Calculated properties

| crystal | space group | system | method | remark | result | lab value |
|---|---|---|---|---|---|---|
| Sc₂CrF₈(110) surface | C2/m | 10.2 Å film | DFT-PBEsol | - | ionization potential (IP) 5.27 eV | - |
| Ag₃Ga₂(0001) surface | R3̄ | 10.7 Å film | DFT (LDA) | doubtful: it includes the strain energy of another functional's geometry | γ_surf 0.62 J/m2 | - |
| MnCo3Fe6Ni6 | I4mm | - | DFT-PBEsol | - | N(E) within ~0.4 eV of E_F 1.322 states/eV per atom; spin polarization around the Fermi energy -9.74 %; largest local spin magnetic moment μ_spin 2.341 Bohr magnetons | - |
| LaIrAl(010) surface | Pnma | 8.5 Å film | DFT-PBEsol | - | work function Φ 3.16 eV | - |
| Ba₂Au₃Zn₄Ge | P4̄m2 | silver-for-gold substitution (5-fold site), 16.7% Ag | DFT (LDA) | - | N(E) within ~0.4 eV of E_F 0.471 states/eV per atom | - |
| Hf2ZrTaS8 | P2/m | neutral S vacancy (site 3 of 4), 24-atom cell | rev-vdW-DF2 | - | N(E) within ~0.4 eV of E_F 0.460 states/eV per atom | - |
| TeO2 | Ima2 | (010) surface, 13.1 Å film | LAK | doubtful: it includes the strain energy of another functional's geometry | γ_surf 0.42 J/m2 | - |
| Hf₃ZrC₄ | Pm3̄m | neutral zirconium antisite on the hafnium site, 64-atom cell, from the pure elements | LAK | doubtful: it includes the strain energy of another functional's geometry | E_f 0.27 eV | - |
| LaAg₉Zn₃ | P1̄ | lead-for-silver substitution (10-fold site), 1 in 18 | DFT (LDA) | - | N(E) within ~0.4 eV of E_F 0.386 states/eV per atom | - |
| rutile TiO₂ | - | - | PBE0 | - | bulk modulus K 243 GPa | bulk modulus 210 GPa (rutile) |
| Ba2Pt3Cu | R-3m | - | DFT (r2SCAN) | - | lattice constant a 5.722 Å; unit-cell edge length c 13.29 Å; ρ_calc 12.21 g/cm3; nearest-neighbor distance averaged over all atoms 2.914 Å; average distance from Ba to its 16 nearest neighbors 3.334 Å | - |
| Cr2Rh3Zn | P4/mmm | (101) surface, 11.3 Å film | DFT-PBEsol | doubtful | nearest-neighbor distance averaged over all atoms 2.477 Å; film thickness t from the outermost nuclear positions 9.838 Å; minimum interatomic distance 2.313 Å | - |